1. Ga2AlAs3 (Cm): r²SCAN formation energy -0.50 eV per atom
2. C₄H₁₀Se (P1): MS-PBEl hole mass (harmonic mean over directions) 5.163 m_e
3. InGa3P3Sb (P3m1): PBEsol (remark: without LO-TO splitting) highest zone-center phonon 361 cm⁻¹
4. tantalum niobium nitride Ta₂NbN₃ (P-6): PET-OMat-S (machine-learned potential) shear modulus (Hill average) 174.7 GPa, Young's modulus (Hill average) 438.6 GPa, elastic constant C11 501.2 GPa, elastic constant C12 214.6 GPa, elastic constant C13 159.6 GPa, elastic constant C33 622.1 GPa
5. sodium aluminum nickel oxide Na₂AlNiO₄ (P2/m): HSE06 (remark: not the ground state) largest spin moment on one atom 0.896 μB
6. InGa₂N₂Sb (P3m1): MS-B86bl density of states within about 0.2 eV of the Fermi level 0.191 states/eV per atom
7. VAu₃ intermetallic (I4/mmm): PBEsol (remark: not the ground state) density of states within about 0.2 eV of the Fermi level 1.094 states/eV per atom, mean Fermi velocity 2.147 10⁵ m/s, spin polarisation near the Fermi level 56.07 %, shear modulus (Hill average) 45.70 GPa, Young's modulus (Hill average) 125.6 GPa, elastic constant C11 208.7 GPa
8. MgSiO3 (P21/c), +3% biaxial strain in the (100) plane: PBEsol energy relative to the unstrained cell 9.139 meV/atom, mean in-plane stress, positive in tension 4.226 GPa
9. barium silver iridium fluoride BaAg₂IrF₈ (P2/m), +4.5% (100) biaxial strain: r²SCAN (remark: doubtful) energy relative to the unstrained cell 12.33 meV/atom
10. Sr₂Pt₃AuGa₄ intermetallic (P-4m2): PBEsol (remark: doubtful) density of states within about 0.2 eV of the Fermi level 0.509 states/eV per atom
11. SnPt₂S₃Se₃ (P3m1), -1.6% (0001) biaxial strain: r²SCAN+D3(BJ) volume 21.1 Å³ per atom
12. barium zirconium titanium oxide Ba₃ZrTi₂O₉ (Amm2): evGW0@r²SCAN theoretical smallest direct gap 3.990 eV